Calculated properties

Ta₅C₄ in I4/m / DFT (PBE) / calculated density: 14.39 g/cm³ / E_hull (compound itself excluded from the hull): 23 meV atom⁻¹ / cohesive energy per atom: 8.63 eV atom⁻¹ / density of states at the Fermi energy: 0.33 per eV per atom